cyclo[C(C(CH)(CH<sub>2</sub>))CCHC(CH<sub>3</sub>)CHCH](ads) + O(ads) → cyclo[C(C(CH)(CH<sub>2</sub>))CCHC(CH<sub>2</sub>)CHCH](ads) + OH(ads) on Ru(10-15); RPBE//rev-vdW-DF2 (remark: not checked against measurements); reaction energy E<sub>rxn</sub>, non-interacting separate adsorbates 0.06 eV
amorphous Si<sub>2</sub>N<sub>2</sub>O slab bearing NH<sub>2</sub> (1.7 nm⁻²), OH (3.4 nm⁻²) and NH (3.4 nm⁻²), reaction N-H* + SiH4 → N-SiH3* + H2, 1.18 nm² surface unit cell; optB88-vdW//r2SCAN+rVV10 (remark: not checked against measurements; its edge-sharing tetrahedra may be unusually reactive; one patch of a glass that a learned potential made; the slab has a lower form); reaction energy before product desorption, relative to the separated reactants -0.56 eV; reaction energy to the fully separated products, referenced to the separated reactants -0.50 eV; by-product desorption energy 0.06 eV
surface reaction CH<sub>3</sub>C(O)O(ads) + O(ads) → CH<sub>2</sub>C(O)O(ads) + OH(ads) on Ir(211); RPBE//rev-vdW-DF2 (remark: not checked against measurements); reaction energy E<sub>rxn</sub>, non-interacting separate adsorbates 1.13 eV
Si<sub>27</sub>C<sub>18</sub>O<sub>45</sub>H<sub>54</sub> model of organosilicate glass (SiCOH) with a methyl-to-silicon ratio of 2:3, reaction Si-O + H2O → Si-OH + H-O of one molecule with one Si-O bond, r(Si–O) = 1.64 Å, θ(Si–O–Si) = 140°, one bond selected for low E<sub>product</sub>, attacked Si CN = 3 (O) + 1 (C), leaving O CN = 2 (Si); rev-vdW-DF2 on r2SCAN+rVV10 geometries (remark: the same calculation in r2SCAN+rVV10 missed its lab check on reaction energies; the glass is a bond-switching model); energy of the product minus that of the free molecule plus the empty glass -0.45 eV
amorphous SiO2 with one OH group to six Si (modelled as Si36O75H6), reaction Si-O + H2 → Si-H + H-O of one molecule with one Si-O bond, at one 1.61 Å bond picked as typical, with the attacked Si bonded to 4 O, and the leaving O to 2 Si at an angle of 134° to the bond; PBE0-D3(BJ) on r2SCAN+rVV10 geometries (remark: the same calculation in r2SCAN+rVV10 missed its lab check on reaction energies; the glass is a bond-switching model); energy of the product minus that of the free molecule plus the empty glass 1.39 eV
the reaction CC(CF3)O* → CF3CO* + C* on Rh(111); optB88-vdW//rev-vdW-DF2 (remark: not checked against measurements); reaction energy E<sub>rxn</sub>, non-interacting separate adsorbates -0.08 eV
the reaction Ir(acac)(CO)2* + H* → Ir(CO)2* + Hacac* on Si-terminated IrSi(011) (axes b < a < c), Hacac: acetylacetone (enol), acac: acetylacetonate; RPBE//rev-vdW-DF2 (remark: this method puts whole depositions too far uphill); reaction energy E<sub>rxn</sub>, non-interacting separate adsorbates -0.94 eV
Re(0001) with a terrace Cl density of 1.0 per nm², etch step *ReCl + *Cl → ReCl2(g) (the Re is an adatom, and takes Cl from the terrace), surface unit cell of 1.05 nm²; rev-vdW-DF2//r2SCAN+rVV10 (remark: not checked against measurements; the open-shell product is less sure); E<sub>rxn</sub> to the isolated products 6.35 eV; E<sub>des</sub> of the gaseous product 6.16 eV